First-principles data

Formula & Space group & Case & Method & Remark & Result & expt. \\
\hline
GeBi3SbTe7 & P3m1 & - & rev-vdW-DF2 & - & direction-averaged hole mass m$_h$ (harmonic mean) 0.070 m_0 & - \\
TiSiO4 & P2 & - & DFT-PBE & doubtful & direction-averaged hole mass m$_h$ (harmonic mean) 2.333 m_0 & - \\
monoclinic Ge1 O8 Si3 & #12 & - & rSCAN & - & direction-averaged hole mass m$_h$ (harmonic mean) 1.253 m_0 & - \\
InAl2N3 & Cmc21 & +1.5% uniaxial strain along [001], other dimensions held & r2SCAN+rVV10 & - & direction-averaged hole mass m$_h$ (harmonic mean) 0.735 m_0 & - \\
HfZr2TiO8 & Pm & -2.25% biaxial strain in the (100) plane & GLLB-SC & doubtful & direction-averaged hole mass m$_h$ (harmonic mean) 1.424 m_0 & - \\
rhombohedral C5 Si4 Sn1 & #160 & +3% uniaxial strain along [11-20], other dimensions held & DFT-PBEsol & - & direction-averaged hole mass m$_h$ (harmonic mean) 0.595 m_0; energy relative to the unstrained structure 12.60 meV per atom; stress along the uniaxial loading direction (positive for tension) 11.56 GPa & - \\
monoclinic Mg1 O4 Zn3 & #9 & - & DFT-r2SCAN & - & direction-averaged hole mass m$_h$ (harmonic mean) 0.796 m_0 & - \\
27R-SiC & - & +1% biaxial strain in the (0001) plane & DFT (LDA) & - & direction-averaged hole mass m$_h$ (harmonic mean) 0.641 m_0 & unstrained SiC (6H, P63mc): hole mass 1 m_e \\
B4PN3 & P-43m & - & AM05 & - & direction-averaged hole mass m$_h$ (harmonic mean) 0.409 m_0 & - \\
monoclinic As2 Li1 Na1 Se4 & #8 & - & mBJ & - & direction-averaged hole mass m$_h$ (harmonic mean) 0.747 m_0 & - \\
rhombohedral Al1 N4 Sc1 Y2 & #160 & - & DFT-PBE & doubtful: the gap is so narrow that the bands may be inverted & direction-averaged hole mass m$_h$ (harmonic mean) 0.417 m_0 & - \\
rhombohedral Al1 Ga5 N6 & #146 & - & DFT (LDA) & - & direction-averaged hole mass m$_h$ (harmonic mean) 0.480 m_0 & - \\
hexagonal Al1 In1 O3 & #194 & - & DFT-PBEsol & - & direction-averaged hole mass m$_h$ (harmonic mean) 1.447 m_0 & - \\
RbAgO & I4/mmm & - & DFT-PBEsol & doubtful & direction-averaged hole mass m$_h$ (harmonic mean) 3.618 m_0 & - \\
CsCl-type CsAu & - & -2.4% uniaxial strain along [001] & r2SCAN+D3(BJ) & - & direction-averaged hole mass m$_h$ (harmonic mean) 0.183 m_0; energy relative to the unstrained structure 1.073 meV per atom; stress along the uniaxial loading direction (positive for tension) -0.378 GPa & - \\
Li3SrAlTe4 & P-43m & +2% biaxial strain in the (001) plane, other dimensions held & DFT-PBE & - & direction-averaged hole mass m$_h$ (harmonic mean) 0.847 m_0; energy relative to the unstrained structure 4.620 meV per atom; direction-averaged in-plane stress σ$_{ip}$ (positive for tension) 1.271 GPa & - \\